Calculated properties

## Mg7Tl2 in P-31m
the bands' velocities (r²SCAN, with PBEsol's spin-orbit correction) results
plasma energy in r2SCAN: 5.53 eV

## HgIn4Te3 in P2/c, No. 13
r2SCAN results
plasma energy in r2SCAN: 2.66 eV
resistivity at 300 K of a square wire 8 nm wide in r2SCAN: 157.0 μΩ cm
phonon-limited resistivity at 77 K by Ziman's formula in r2SCAN: 28.72 μΩ cm
Drude lifetime of the electrons at 300 K in r2SCAN: 5.5 fs
rise of the phonon-limited resistivity with temperature at 300 K in r2SCAN: 0.339 % per K
ratio of the highest to the lowest resistivity by direction in r2SCAN: 1.19

## Ho4Rh7Ge6 in Im-3m
r2SCAN results
plasma energy in r2SCAN: 2.88 eV
Drude lifetime of the electrons at 300 K: 11.5 fs
rise of the phonon-limited resistivity with temperature at 300 K: 0.360 % per K
ratio of the highest to the lowest resistivity by direction: 1.00
phonon-limited resistivity at 300 K along the best direction: 51.44 μΩ cm

## Hf3AlC2 MAX phase in P6_3/mmc, No. 194
r2SCAN results
plasma energy in r2SCAN: 3.69 eV
resistivity at 300 K of a square wire 8 nm wide in r2SCAN: 28.5 μΩ cm
phonon-limited resistivity at 77 K by Ziman's formula: 2.81 μΩ cm
Drude lifetime of the electrons at 300 K in r2SCAN: 17.7 fs
rise of the phonon-limited resistivity with temperature at 300 K in r2SCAN: 0.392 % per K
ratio of the highest to the lowest resistivity by direction in r2SCAN: 4.84